## PdSb2 (Pa-3), hole-type charge carriers
r²SCAN + spin-orbit coupling results
remark: The undoped crystal's own electrons and holes change the coefficient by 10 μV/K or more up to 10²¹ per cm³ at 300 K, up to 10²¹ at 600 K and up to 10²¹ at 900 K, and the second set's often at heavier doping and lower temperature too. Those values hang on the overlap, and on giving electrons and holes the same relaxation time. HSE06 gives these bands no gap
highest power factor over relaxation time (300 K): 6.9 ×10¹⁰ W/(m K² s)
highest power factor over relaxation time (600 K): 15 ×10¹⁰ W/(m K² s)
highest power factor over relaxation time (900 K): 15 ×10¹⁰ W/(m K² s)